transition-state theory on rev-vdW-DF2//r2SCAN+rVV10 run on bare ruthenium(0001), reaction Hf(NMe2)4 → C8H23HfN4* + H* (by C-H scission; Hf(NMe2)4 = tetrakis(dimethylamido)hafnium) at a full inhibitor layer of octylphosphonic acid (bound by OctPO3H2 → PC8H18O3* + ½ H2; 5.7 per nm²), in-plane cell area 1.57 nm², pressure of the gas 10 Pa (remark: not checked against measurements; a structure isn't fully relaxed; a surface atom is drawn up, over an unknown barrier; from a constrained structure, not a true saddle; with estimated vibrations) finished: log10 of the first-order rate constant for reaction of the adsorbed species, in s⁻¹, at 250 °C = -85.6
transition-state theory on HSE06-D3(BJ)//r2SCAN+rVV10 run on amorphous HfO2 with 6.7 OH per nm², carrying the product of Ru(tmm)(CO)3 → Ru(tmm)(CO)2* + CO, reaction Ru(tmm)(CO)2* + H2 → RuH(CO)2(tmm·H)* (and then RuC6H8O2 leaves to the gas), in-plane cell area 1.19 nm², pressure of the gas 10 Pa (remark: not checked against measurements; one patch of a glass that a learned potential made) finished: log10 of the first-order rate constant for reaction of the adsorbed species, in s⁻¹, at 250 °C = 4.7
rev-vdW-DF2//r2SCAN+rVV10 run on bare amorphous Al2O3 substrate, reaction RuCp2 → Ru(C5H5)* + C5H5* (RuCp2 = bis(cyclopentadienyl)ruthenium), lateral cell area: 1.11 nm² (remark: not checked against measurements; one patch of a glass that a learned potential made) finished: energy change of reaction from isolated reactants to adsorbed products = 0.57 eV
transition-state theory on optB88-vdW//r2SCAN+rVV10 run on bare copper(110), tricarbonyl(trimethylenemethane)ruthenium adsorbed on a full inhibitor layer of aniline (bound by aniline → C6H6N* + ½ H2; 3.7 per nm²), less one molecule per cell,, in-plane cell area 1.08 nm², pressure of the gas 10 Pa (remark: not checked against measurements; with estimated vibrations) finished: base-10 logarithm of the equilibrium fractional coverage of the intact adsorbate at 250 °C, without reactions = -6.2
optB88-vdW//r2SCAN+rVV10 run on clean TiN (100) facet, reaction [CH3O]* + Mo(cht)(CO)3 → [CH3O]Mo(cht)(CO)2* + CO (Mo(cht)(CO)3 = tricarbonyl(cycloheptatriene)molybdenum) at a full inhibitor layer of trimethoxy(propyl)silane (bound by Si(nPr)(OMe)3 → SiC5H13O2* + CH3O*; 1.7 per nm²), lateral cell area: 1.78 nm² (remark: not checked against measurements; a spectator ligand has slipped on or left its metal; an unconfirmed saddle) finished: transition-state level, with the zero of energy at the separated reactants = 0.86 eV, activation barrier from the adsorbed state = 1.86 eV
optB88-vdW//r2SCAN+rVV10 run on bare W(110), reaction C8H20NSi* → CH2* + C7H18NSi* at a full inhibitor layer of butyl(dimethylamino)dimethylsilane (bound by SiMe2(nBu)(NMe2) → SiC8H20N* + ½ H2; 2.0 per nm²), 1.48 nm² cell (remark: r2SCAN+rVV10 missed its lab check on layers' densities and losses; the products may lie far above their lowest places) finished: reaction energy before product desorption = -0.72 eV
rev-vdW-DF2//r2SCAN+rVV10 run on (OH + H)/Si(100)-(2×1) (1 OH and 1 H per dimer, all OH on the same side of the row), reaction Si-H* + RuCp2 → Si-Ru(C5H5)* + CpH (with further changes of bonds; RuCp2 = bis(cyclopentadienyl)ruthenium), lateral cell area: 1.18 nm² (remark: not checked against measurements; other bonds change too) finished: reaction energy from the separated reactants to the separated products = 0.53 eV
transition-state theory on r2SCAN+rVV10 run on α-cristobalite SiO2(101) with 4.9 OCH3 per nm², reaction Ru(tmm)(CO)3 → Ru(tmm)(CO)2* + CO (Ru(tmm)(CO)3 = tricarbonyl(trimethylenemethane)ruthenium), 1.63 nm² cell, gas at 10 Pa (remark: this method missed its lab check on sticking probabilities) finished: Arrhenius Ea of the reaction from the adsorbed state at 250 °C = 1.78 eV, base-10 logarithm of the Arrhenius A factor for reaction from the adsorbed precursor state in s⁻¹ at 250 °C = 12.9, log10 of the first-order rate constant for reaction of the adsorbed species, in s⁻¹, at 250 °C = -4.3, log10 of the reverse rate constant in s⁻¹ at 250 °C = 8.9, log10 of the reaction probability per surface collision at 250 °C = -17.2
transition-state theory on rev-vdW-DF2//r2SCAN+rVV10 run on bare TiC(100), bis(ethylcyclopentadienyl)ruthenium adsorbed on a full inhibitor layer of butanethiol (bound by BuSH → C4H9S* + H*; 2.5 per nm²), 1.21 nm² cell, gas at 10 Pa (remark: not checked against measurements; with estimated vibrations) finished: base-10 logarithm of the equilibrium fractional coverage of the intact adsorbate at 250 °C, without reactions = -6.3
transition-state theory on optB88-vdW//r2SCAN+rVV10 run on bare cobalt(0001), reaction Hf(NMe2)4 → Hf(NMe2)3* + NMe2* (Hf(NMe2)4 = tetrakis(dimethylamido)hafnium) at a full inhibitor layer of butylphosphonic acid (bound by BuPO3H2 → PC4H10O3* + ½ H2; 5.4 per nm²), less one molecule per cell,, in-plane cell area 1.47 nm², pressure of the gas 10 Pa (remark: not checked against measurements; a structure isn't fully relaxed; from a constrained structure, not a true saddle; the inhibitors move aside, over an unknown barrier; with estimated vibrations) finished: log10 of the first-order rate constant for reaction of the adsorbed species, in s⁻¹, at 250 °C = -42.9